First-principles data

compound	space group	case	theory	remark	result
F on O's site in amorphous In-Ga oxide (In:Ga = 1:2)	-	at an O site originally bonded to Ga at 1.89 Å, Ga at 2.10 Å, In at 2.21 Å, In at 2.24 Å	HSE06	a learned potential made the glass; not checked against measurements; one site in one model	reaction energy of filling the O vacancy (negative if favourable) (from ½F2, charge 0 when empty and +1 when filled, Fermi level at the conduction band minimum) -4.64 eV; reaction energy of filling the O vacancy (negative if favourable) (from ½F2, charge +2 when empty and +1 when filled, Fermi level at the conduction band minimum) -4.31 eV
Ti in place of one Rh atom 4.5 Å below the stepped Rh(211) surface	-	-	r2SCAN+rVV10 on rescaled rev-vdW-DF2 geometries	the same calculation in rev-vdW-DF2 missed its lab check on pure metals; the slab may have a lower magnetic state	substitution energy (Ti taken from solid Ti, Rh returned to solid Rh) -2.37 eV
anatase TiO₂ co-doped with 1 V on Ti and 1 N on O sites per 8 formula units	-	energetically most favorable arrangement found, no external stress, Cm space group, axes of the anatase parent cell with a ≤ b	PBEsol	the same calculation in r2SCAN+rVV10 missed its lab check	soft-mode frequency along a 246 cm-1; soft-mode frequency along b 162 cm-1; soft-mode frequency along c 285 cm-1; soft-mode share of the ionic permittivity along a 0.75; soft-mode share of the ionic permittivity along b 0.12; soft-mode share of the ionic permittivity along c 0.34
initially bare amorphous InGaZnO₄ slab with 0.9 O/nm² removed and 2 Br added in place of each	-	1.16 nm² surface cell	HSE06//r2SCAN+rVV10	one patch of a glass that a learned potential made	highest occupied level of the slab's upper half (relative to vacuum) -8.02 eV; lowest unoccupied level of the slab's upper half (relative to vacuum) -5.09 eV
gaseous SeBr(NH2)	-	name: amidobromoselenium	binary-encounter-Bethe (BEB) theory on Hartree-Fock orbitals with an ωB97M-V threshold	not checked against measurements	peak total electron-impact ionization cross section 10.5 Å²; electron energy at the peak of the ionization cross section 64 eV
amorphous In-Ga-Zn oxide (In:Ga:Zn = 1:3:6)	-	Zn atom (bonded to 4 O; 3.42 Å from the defect) at interstitial H (charge -1; as a hydroxyl; nearest metals Zn at 2.4 Å, Ga at 2.4 Å, Zn at 2.6 Å, Ga at 2.9 Å and Zn at 3.2 Å)	HSE06 on r2SCAN geometries	such values missed their lab check; a learned potential made the glass; it may ionize in a larger cell; metals trap two of the electrons, and in HSE06 such forms are almost never as stable as charge +1; the sign means little, as η is near 1	quadrupole coupling C_Q of ⁶⁷Zn -19.9 MHz
bare W(110) slab	-	Cl atom (in Cl2MoO; bonded to Mo, and to W of the surface) of the adsorbed product of the step MoO2Cl2 → MoOCl2* + O*, adsorbate coverage of 0.88 per nm²	RPBE ΔSCF on r2SCAN+rVV10 geometries	not checked against measurements; the product may have lower forms	core-level Cl 2p3/2 binding-energy shift (relative to Cl bonded to Mo in gaseous MoO2Cl2, after adding the adsorbate-free surface's work function) -3.06 eV
diamond cubic Si	Fd3̄m	Zn–Ga defect pair (Zn_Si–Ga_Si), lowest-energy structure taken separately for each charge	HSE06	-	lowest principal value of the elastic dipole (positive if it expands the crystal) (charge -1, Fermi level at the valence band top) -3.1 eV; middle principal value of the elastic dipole (positive if it expands the crystal) (charge -1, Fermi level at the valence band top) 9.2 eV; highest principal value of the elastic dipole (positive if it expands the crystal) (charge -1, Fermi level at the valence band top) 9.2 eV
non-crystalline In–Ga–Zn oxide with [In]:[Ga]:[Zn] = 1:3:2	-	O atom (bonded to 2 In and 1 Ga at 1.84 to 2.16 Å), quenched structure 3, no defects	LAK on r2SCAN geometries	such values missed their lab check; a learned potential made the glass	quadrupole coupling C_Q of ¹⁷O 5.10 MHz
CH₃C(CH₂)NCH* → CH₃C(CH)NCH* + H* on the Si-terminated CoSi₂(111) surface	-	-	harmonic transition-state theory on RPBE//rev-vdW-DF2	-	log10 of the forward rate constant in s⁻¹ (200 °C) 7.0; log10 of the forward rate constant in s⁻¹ (300 °C) 8.0; log10 of the forward rate constant in s⁻¹ (400 °C) 8.7; log10 of the backward rate constant in s⁻¹ (300 °C, per site at unit coverages) 8.1
gaseous AsCl3	-	-	PBE0-D3(BJ)	-	dipole moment 1.55 D; HOMO energy -8.65 eV; calculated HOMO-LUMO gap 6.75 eV; zero-point energy 10.1 kJ/mol; standard entropy at 298 K 327 J/(mol K); harmonic wavenumber of the strongest infrared band 393 cm-1
amorphous HfO₂ with 6.7 OH/nm²	-	reaction Hf(NMe2)4 → HfC8H24N4(H)* (in which the surface's O-H bond parts, with what it took from the surface in brackets; Hf(NMe2)4 = tetrakis(dimethylamido)hafnium) at a full inhibitor layer of (diethylamino)trimethylsilane (bound by SiMe3(NEt2) + H* → SiC3H9* + C4H11N; 2.5 per nm²), less one molecule per cell,, 1.19 nm² slab cell, gas phase at 10 Pa	transition-state theory on HSE06-D3(BJ)//r2SCAN+rVV10	not checked against measurements; a product has no bond to the surface, and might desorb; one patch of a glass that a learned potential made; the product can fall back, so it assumes a further step that takes 1 s; with estimated vibrations	log10 of the net rate per site in s⁻¹, ignoring competing reactions (150 °C) -11.6; log10 of the net rate per site in s⁻¹, ignoring competing reactions (250 °C) -13.4; log10 of the net rate per site in s⁻¹, ignoring competing reactions (350 °C) -14.6